DFT results

Task: estimate the DFT-r2SCAN result for In2GaAl3Sb6 (P31m, No. 157).
Answer: hole conductivity effective mass (directional harmonic mean) 0.144 m0

Task: estimate the mBEEF result for Cs2Cd2SPo2 (C2/m).
Answer: hole conductivity effective mass (directional harmonic mean) 0.429 m0